{"formula": "PbCs₂GeCl₆", "sg": "P4/mmm", "xc": "HSE03", "theoretical direct gap E_g,dir [eV]": 1.890}
{"formula": "half-Heusler PtScSb", "xc": "HSEsol", "theoretical direct gap E_g,dir [eV]": 1.440}
{"formula": "Li₆PAs", "sg": "P6̄m2", "xc": "SCAN", "theoretical direct gap E_g,dir [eV]": 2.543}
{"formula": "zinc metasilicate", "sg": "C2/m", "case": "uniaxially strained by -2.25% along [010], zero transverse strain", "xc": "HSE06@PBE", "theoretical direct gap E_g,dir [eV]": 4.864}
{"formula": "ottemannite Sn2S3", "sg": "Pnma", "case": "+0.75% shear strain between [010] and [001]", "xc": "HSE", "theoretical direct gap E_g,dir [eV]": 1.165}
{"formula": "ZnMgPI", "case": "2D sheet, in-plane uniaxial ε = +1%, ⊥ shortest lattice translation", "xc": "HSE06@PBE", "theoretical direct gap E_g,dir [eV]": 1.928}
{"formula": "MoWTe₄", "sg": "P6̄m2", "case": "biaxially strained by +1.5% in the (0001) plane", "xc": "rev-vdW-DF2", "theoretical direct gap E_g,dir [eV]": 0.811}
{"formula": "titanium orthosilicate", "sg": "P6̄m2", "case": "uniaxially strained by +1% along [112̄0], zero transverse strain", "xc": "AM05", "theoretical direct gap E_g,dir [eV]": 3.813}
{"formula": "VCaAsO₆", "sg": "Cm", "case": "biaxially strained by +0.5% in the (001) plane", "xc": "rev-vdW-DF2", "theoretical direct gap E_g,dir [eV]": 2.213}
{"formula": "antifluorite potassium selenide", "sg": "Fm3̄m", "xc": "GW (G₀W₀@PBE)", "theoretical direct gap E_g,dir [eV]": 4.133}
{"formula": "copper(I) bromide", "case": "2D sheet", "xc": "HSE", "theoretical direct gap E_g,dir [eV]": 3.169}
{"formula": "lithium antimonate", "sg": "R3̄", "case": "(112̄0) in-plane biaxial strain of -4.5%, no out-of-plane cell relaxation", "xc": "SCAN", "theoretical direct gap E_g,dir [eV]": 4.217}
{"formula": "Y3Sn6N11", "sg": "P4bm", "xc": "r²SCAN", "theoretical direct gap E_g,dir [eV]": 1.313}
{"formula": "GeSiN₂O", "sg": "Cm", "xc": "HSE06@PBE", "theoretical direct gap E_g,dir [eV]": 4.928}
{"formula": "Li2S", "sg": "P63/mmc", "xc": "HSE06+D4", "theoretical direct gap E_g,dir [eV]": 4.628}
{"formula": "GaAl3Sb4", "sg": "P-4m2", "case": "at 8 GPa", "xc": "HSE06@PBE", "theoretical direct gap E_g,dir [eV]": 1.467}